DFT results

Formula & Symmetry & Case & Method & Result \\
\hline
Be2Sn2PAs3 & C2 & -1.5% biaxial strain in the (001) plane & HSE06 hybrid DFT & longest distance from Be to its first shell of neighbours 2.270 Å; strain normal to the (001) plane 0.973 % \\
Hf3ZrAl2 & P-3m1 & - & GGA-PBEsol & volume 19.5 Å³/atom \\